## O-site vacancy in an amorphous InGaZnO4 model cooled at 270 K/ps, site-averaged value
HSE06 (relaxed in HSE06) + transition-state theory with r2SCAN prefactors results
remark: a learned potential made the glass; not checked against measurements; leaves out hops that are too fast for the theory, which lowers the mean
lg(k/s⁻¹) of lowest-barrier vacancy hopping at 100 °C in charge state +2: 3.9
lg(k/s⁻¹) of lowest-barrier vacancy hopping at 250 °C in charge state +2: 6.4

## H interstitial in amorphous In-Y-O (In:Y = 5:1), site-averaged value
DD-PBE0 + transition-state theory with r2SCAN prefactors results
remark: a learned potential made the glass; not checked against measurements
order of magnitude (log10) of the per-second rate at which the proton moves to another O by its lowest-barrier hop at 100 °C, charge state +1: 4.8
order of magnitude (log10) of the per-second rate at which the proton moves to another O by its lowest-barrier hop at 250 °C, charge state +1: 7.2

## F on O's site in amorphous In-Ga oxide (In:Ga = 3:1), mean over sites
HSE06 (relaxed in HSE06) + transition-state theory with r2SCAN prefactors results
remark: a learned potential made the glass; not checked against measurements; a lower hop is often missed; one hop doesn't show how mobile it is
log₁₀(k/s⁻¹) for the lowest-barrier F hop to another site, q = +1, 100 °C: -10.4
log₁₀(k/s⁻¹) for the lowest-barrier F hop to another site, q = +1, 250 °C: -3.6
log₁₀(k/s⁻¹) for the lowest-barrier F hop to another site, q = +1, 400 °C: 0.1

## V_O+H complex in a-InGeO with In:Ge = 5:1, site-averaged value
DD-PBE0 + transition-state theory with r2SCAN prefactors results
remark: a learned potential made the glass; not checked against measurements; in r2SCAN it would probably ionise first at some sites
order of magnitude (log10) of the per-second rate of the lowest-barrier hop from H on metal to hydroxyl at 100 °C, charge +1: -0.5
order of magnitude (log10) of the per-second rate of the lowest-barrier hop from H on metal to hydroxyl at 250 °C, charge +1: 3.4
order of magnitude (log10) of the per-second rate of the lowest-barrier hop from H on metal to hydroxyl at 400 °C, charge +1: 5.6

## V_O defect in amorphous In-Ga oxide, In/Ga = 1/2, site-averaged value
r2SCAN + transition-state theory results
remark: a learned potential made the glass; not checked against measurements; leaves out hops that are too fast for the theory, which lowers the mean
lg(k/s⁻¹) of lowest-barrier vacancy hopping at 100 °C in charge state +2: 3.0
lg(k/s⁻¹) of lowest-barrier vacancy hopping at 250 °C in charge state +2: 5.7
lg(k/s⁻¹) of lowest-barrier vacancy hopping at 400 °C in charge state +2: 7.3

## substitutional Cl at the O site in a-InGaZnO with In:Ga:Zn = 5:1:6, site-averaged value
r2SCAN + transition-state theory results
remark: a learned potential made the glass; not checked against measurements; a lower hop is often missed; one hop doesn't show how mobile it is
log₁₀(k/s⁻¹) for the lowest-barrier Cl hop to another site, q = +1, 100 °C: -6.4
log₁₀(k/s⁻¹) for the lowest-barrier Cl hop to another site, q = +1, 250 °C: -0.8
log₁₀(k/s⁻¹) for the lowest-barrier Cl hop to another site, q = +1, 400 °C: 2.3

## substitutional hydrogen on an oxygen site, H_O, in amorphous indium tin zinc oxide (In:Sn:Zn = 3:1:2), site-averaged value
HISS + transition-state theory with r2SCAN prefactors results
remark: a learned potential made the glass; not checked against measurements; in r2SCAN it would probably ionise first at some sites
order of magnitude (log10) of the per-second rate of the lowest-barrier hop from H on metal to hydroxyl at 100 °C, charge +1: -4.6
order of magnitude (log10) of the per-second rate of the lowest-barrier hop from H on metal to hydroxyl at 250 °C, charge +1: 0.5

## an O vacancy holding one H in amorphous In-Ga-Zn oxide (In:Ga:Zn = 3:2:1), mean over sites
HSE06 + transition-state theory with r2SCAN prefactors results
remark: a learned potential made the glass; not checked against measurements; in r2SCAN it would probably ionise first at some sites
order of magnitude (log10) of the per-second rate of the lowest-barrier hop from H on metal to hydroxyl at 100 °C, charge +1: -1.9
order of magnitude (log10) of the per-second rate of the lowest-barrier hop from H on metal to hydroxyl at 250 °C, charge +1: 2.4
order of magnitude (log10) of the per-second rate of the lowest-barrier hop from H on metal to hydroxyl at 400 °C, charge +1: 4.8